First-principles data

ZrTi2Os3 (space group P-3m1); DFT (r2SCAN) (remark: doubtful: it includes the strain energy of another functional's geometry); mixing energy relative to TiOs and ZrOs in the Pm$\bar{3}$m structure: 53.75 meV per atom